Simulation summary

| Crystal | Symmetry | System | Functional | Result |
|---|---|---|---|---|
| N6 Ta5 | P6$_3$/mcm, no. 193 | $\mathrm{Os_{N}}$ | r2SCAN | partial charge on osmium from Bader analysis -0.76 e; μ(Os) 0 μ_B; V$_{rel}$ 8.8 Å3; d$_{min}$(Os-Ta) 2.40 Å; d$_{min}$(Os-N) 2.46 Å |
| Co1 Si2 | Fm-3m, no. 225 | osmium diffusion via vacancies, Co-site substitutional–vacancy pair, vacancy also on the Co site | r2SCAN | QTAIM (Bader) net atomic charge of Os at the saddle point -2.11 e; local magnetic moment on Os in the transition state 0 μ_B; V$_{rel}$ (saddle point) 10.8 Å3; shortest Os-Si interatomic distance at the saddle point 2.37 Å; shortest Os-Co interatomic distance at the saddle point 2.73 Å |